First-principles data

Crystal  System  Theory  Result
Y(C5H5)3 crystal  molecules joined by long bonds, space group P21/c, 8 formula units per primitive cell, hypothetical packing copied from the Ho analogue  rev-vdW-DF2  d_avg(Y–C) 2.717 Å; smallest intermolecular C–H separation 2.45 Å; smallest intermolecular H–H separation 2.07 Å; smallest intermolecular C–C separation 3.23 Å; smallest intermolecular Y–C separation 2.93 Å
solid Y(C5HMe4)3 (C5HMe4 has SMILES Cc1c(C)c(C)[cH-]c1C)  molecular crystal, space group R-3, Z = 2 in the primitive cell  rev-vdW-DF2  d_avg(Y–C) 2.719 Å; smallest intermolecular C–H separation 2.70 Å; smallest intermolecular H–H separation 2.19 Å; smallest intermolecular C–C separation 3.55 Å